First-principles data

Task: estimate the DFT-r2SCAN result for GeBi2S2Te2 (space group No. 25) (under 2 GPa).
Answer: largest S–ligand distance in the first coordination shell 3.031 Å and relative volume variation -6.563 %

Q: What does rVV10 give for C17H22O5S (space group No. 1) (under 1.5 GPa)?
A: The largest S–ligand distance in the first coordination shell is 1.847 Å and the relative volume variation is -7.596 %.

Task: estimate the HSE06+D3 result for C2H4S2 (space group No. 33) (under 1.5 GPa).
Answer: largest S–ligand distance in the first coordination shell 1.629 Å and relative volume variation -14.25 %